[r²SCAN+rVV10] pristine Si(001)(2×1), band of the antisymmetric deformation of GeH3 bonded to Ge (2 modes per cell) at the reacting site after the step GeH4(g) → GeH3* + H* (at neighbouring atoms of two dimers in one row (bare Ge and bare Ge)), supercell cross-section 2.4 nm² (remark: the product may have lower forms): intensity-weighted mean harmonic frequency = 874 cm^-1, harmonic wavenumber ν̃ of the deuterated analogue (D instead of H) = 621 cm^-1